- LiCdSb in F-43m: HSE06 (remark: without LO-TO splitting) highest zone-center phonon frequency 191 cm⁻¹